First-principles data

Task: estimate the r2SCAN result for RbNaSe [P4/nmm].
Answer: static relative permittivity 7.7

Q: What does PBEsol give for Co₂NiAl [P4/mmm] (uniaxial strain ε = -3% along [110])?
A: The volume per atom is 10.8 Å3/atom.

Q: What does MACE-MPA-0 (machine-learned potential) give for Zn2GeSiSb2As2 [C2]?
A: The G_Hill is 21.93 GPa, the Young's modulus (Voigt–Reuss–Hill average) is 58.07 GPa, the highest zone-center phonon frequency of the computed cell is 319.0 1/cm, the mixing enthalpy with respect to I4̄ Zn₂GeSiAs₄ and I4̄ Zn₂GeSiSb₄ is 24.09 meV atom⁻¹, the isotropic Poisson ratio (VRH) is 0.324 and the polycrystalline longitudinal sound velocity is 4.090 km s⁻¹.

Q: What does r2SCAN+rVV10+SOC give for IrZnCuGa [F-43m]?
A: The heat of formation is -0.12 eV/atom.